DFT results

r²SCAN predicts that Sc$_{3}$ZrC$_{2}$Te$_{2}$ (P3m1) has a wavelength of the reflectance dip of 420 nm and a reflectance at the dip of 34 %.